First-principles data

According to DFT (r2SCAN), Ti5Te4 [I4/m, tetragonal] has a second-order elastic constant C11 of 74.7 GPa, a second-order elastic constant C12 of 48.4 GPa, a second-order elastic constant C13 of 19.4 GPa, a second-order elastic constant C33 of 55.6 GPa, a second-order elastic constant C44 of 36.7 GPa and a second-order elastic constant C66 of 41.2 GPa.

According to r2SCAN+rVV10, La6CSe3S2 [C2/m, monoclinic] has a second-order elastic constant C44 of 63.0 GPa, a second-order elastic constant C55 of 63.6 GPa, a second-order elastic constant C66 of 47.3 GPa, a second-order elastic constant C15 of -25.2 GPa, a second-order elastic constant C25 of 25.5 GPa and a second-order elastic constant C35 of 0.5 GPa.